With r2SCAN, we obtain for WSe2: monolayer WSe2 with 2 Nb added, and 1 Se and 2 W removed, structure 6375b6 a total energy change from the initial state of -3.41 eV. With PBEsol, we obtain for Si: silicon with 1 B and 1 H added, and 3 Si removed, structure 83932b a total energy change from the initial state of -1.54 eV. With PBEsol, we obtain for CdTe: CdTe with 1 As and 3 Se added, and 3 Te removed, in charge state +1, structure 5651e7 a total energy change from the initial state of 0.46 eV. With PBEsol, we obtain for HfO2: polar orthorhombic HfO2 with 1 Si, 1 Y and 1 H added, and 2 Hf removed, structure af5ab6 a total energy change from the initial state of -0.25 eV. With PBEsol, we obtain for SiC: 4H-SiC with 2 C and 1 O added, and 1 Si removed, in charge state −1, structure 74d7f4 a total energy change from the initial state of 0.03 eV. Calculations on configuration 556518 of the (1 O + 1 Si)/InAs(110) system with PBEsol yield a total energy change from the initial state of -0.76 eV. Calculations on In2O3: In2O3 with 4 F added and 1 O removed, in charge state −1, structure 7014cb with PBEsol yield a total energy change from the initial state of 0.32 eV. With r2SCAN, we obtain for TiN: the TiN(001) surface with 1 Al and 2 H added, structure 5fe7a7 a total energy change from the initial state of -7.46 eV. With PBEsol, we obtain for Al2O3: the α-Al2O3(0001) surface with 2 Al and 2 F added, and 1 O removed, structure 03a7c4 a total energy change from the initial state of 0.23 eV. With PBEsol, we obtain for AlN: AlN with 1 C and 3 O added, and 1 Al and 2 N removed, in charge state −1, structure f61543 a total energy change from the initial state of -6.86 eV. Calculations on BN: monolayer hexagonal BN with 2 C and 1 Si added, and 1 B and 1 N removed, structure 682ea1 with r2SCAN yield a total energy change from the initial state of -1.11 eV. Calculations on SiO2: α-quartz with 3 C added, structure 6b2c42 with r2SCAN yield a total energy change from the initial state of -6.58 eV. With r2SCAN, we obtain for WS2: monolayer WS2 with 4 O added and 1 S removed, structure 36c43d a total energy change from the initial state of -0.72 eV. Calculations on InSe: monolayer InSe with 2 O and 1 H added, and 1 In and 1 Se removed, structure df2f15 with PBEsol yield a total energy change from the initial state of -0.49 eV. With PBEsol, we obtain for GaN: the GaN(10−10) surface with 1 Ga and 4 H added, structure 77c06a a total energy change from the initial state of -0.91 eV. Calculations on MoSe2: monolayer MoSe2 with 1 F, 2 Mo, 1 O and 2 H added, structure 2dece2 with PBEsol yield a total energy change from the initial state of -4.23 eV.